DFT results

Formula  System  Functional  Remark  Mean absolute ⁷¹Ga NQCC (C_Q) across 25 sites where that atom is Ga [MHz]  Smallest absolute ⁷¹Ga NQCC (C_Q) across 25 sites where that atom is Ga [MHz]  Maximum magnitude of C_Q(⁷¹Ga) over 25 such Ga sites [MHz]  1σ dispersion of the absolute quadrupole coupling constant C_Q of gallium-71 over 25 sites occupied by gallium [MHz]
amorphous InGaZnO4  metal with a share of the trapped electrons at an O vacancy holding one H (charge -1; with two electrons trapped on metals)  HSE06 on r2SCAN geometries  such values missed their lab check; a learned potential made the glass; some sites may ionize in a larger cell; some sites aren't minima in HSE06; some sites include a lasting rearrangement of the glass; most sites are probably less stable than at charge +1  21.6  11.7  41.7  7.4